LDA predicts that wurtzite InSb (-0.75% uniaxial strain along [1-100]) has a lowest optical phonon frequency at Γ (imaginary shown as negative) of 29.50 cm⁻¹. MACE-MPA-0 (machine-learned potential) gives Sr2ZrTiO6 (space group Amm2) a lowest optical phonon frequency at Γ (imaginary shown as negative) of 62.33 cm⁻¹.